First-principles data

When Pb2Ca2IBr7 [Cm] is calculated with rev-vdW-DF2, the energy of formation is -1.72 eV/atom.
We ran BEEF-vdW on AlV [Cm] and found that its energy of formation is -0.20 eV/atom.
When CaCuLaPd [F4̄3m] is calculated with revTPSS, the energy of formation is -0.31 eV/atom.
When HfMo3S6Te2 [P3m1] is calculated with rev-vdW-DF2 (remark: doubtful: it includes the strain energy of another functional's geometry), the energy of formation is -0.89 eV/atom.
When Cu₂MgS₂Se₂Sn [C2] is calculated with DFT-HSE06, the energy of formation is -0.70 eV/atom.
We ran PET-OMat-S (machine-learned potential) on ordered Sr₀.₅Ca₁.₅Pb₃Ga [R3m] and found that its energy of formation is -0.30 eV/atom.
We ran PET-OMat-S (machine-learned potential) on Ag₂AlS₄Sb [I4̄] and found that its energy of formation is -0.40 eV/atom.
We ran PET-OMAD-S (machine-learned potential) on AgAl₂PtTi₂ [P6̄m2] and found that its energy of formation is -0.55 eV/atom.
We ran BEEF-vdW on AgCa₃Sr [Pm3̄m] and found that its energy of formation is -0.08 eV/atom.
When Ag2TlBSe4 [I-4] is calculated with r²SCAN+rVV10 (remark: doubtful: it includes the strain energy of another functional's geometry), the energy of formation is -0.17 eV/atom.
We ran PET-OMAD-S (machine-learned potential) on Al₆Cu₂Pt₃Rh [I4mm] and found that its energy of formation is -0.72 eV/atom.
We ran MACE-MPA-0+D3(BJ) (machine-learned potential) on BaSrZrPdO6 [F-43m] and found that its energy of formation is -2.53 eV/atom.
When Sc2Hf2BiSb [I4mm] is calculated with DFT-r2SCAN, the energy of formation is -0.61 eV/atom.
When Mo4InB2P [P-6m2] is calculated with DFT-HSE06, the energy of formation is -0.34 eV/atom.
When Cs₂PbS₃SeTh [Pm] is calculated with DFT-r2SCAN, the energy of formation is -1.62 eV/atom.
When Al₂As₅Ga₄P [Pmm2] is calculated with PET-MAD-S 1.6 (machine-learned potential), the energy of formation is -0.51 eV/atom.
We ran PET-OMat-S (machine-learned potential) on Cu5Ge [C2/m] and found that its energy of formation is 0.00 eV/atom.
We ran SG4 on Al₃BaGa₄ [P4/mmm] and found that its energy of formation is -0.22 eV/atom.
When ordered GaAs₀.₈Sb₀.₂ [Cm] is calculated with MACE-MPA-0 (machine-learned potential), the energy of formation is -0.30 eV/atom.
When ordered Mg₀.₈Zn₀.₂S₀.₄Se₀.₆ [Imm2] is calculated with MACE-MPA-0 (machine-learned potential), the energy of formation is -1.19 eV/atom.
We ran DFT-HSE06 on SnCSi6 [Cm] and found that its energy of formation is 0.31 eV/atom.
We ran DFT-PBEsol on AgGeLaMgSi [C222₁] and found that its energy of formation is -0.54 eV/atom.
We ran DFT-HSE06 on Cu2ZnSnS2TeSe [Cm] and found that its energy of formation is -0.48 eV/atom.
When In₃LaY₂ [P4/mmm] is calculated with rMS-RPBEl (remark: doubtful: it includes the strain energy of another functional's geometry), the energy of formation is -0.58 eV/atom.
We ran rSCAN on AlAu₃Rh₂S₆ [C2/m] (remark: doubtful: it includes the strain energy of another functional's geometry) and found that its energy of formation is -0.65 eV/atom.
We ran DFT-HSE06 on In₂Mg₂Sr [I4/mmm] and found that its energy of formation is -0.21 eV/atom.
When B₃N₄Sb [P4̄m2] is calculated with optB86b-vdW, the energy of formation is -0.51 eV/atom.
We ran WC on Hg₃PbS₂Te₂ [Amm2] (remark: doubtful: it includes the strain energy of another functional's geometry) and found that its energy of formation is -0.15 eV/atom.
We ran AM05 on Ba₂CaF₆ [Immm] (remark: doubtful: it includes the strain energy of another functional's geometry) and found that its energy of formation is -3.83 eV/atom.
When Cs₂HgI [Cmcm] is calculated with DFT-HSE06, the energy of formation is -0.96 eV/atom.
When Cs₂I₄Se [I4/mmm] is calculated with PET-MAD-S 1.6 (machine-learned potential), the energy of formation is -1.16 eV/atom.
We ran optB88-vdW on Au₂GeSSe₂ [Imm2] (remark: doubtful: it includes the strain energy of another functional's geometry) and found that its energy of formation is -0.02 eV/atom.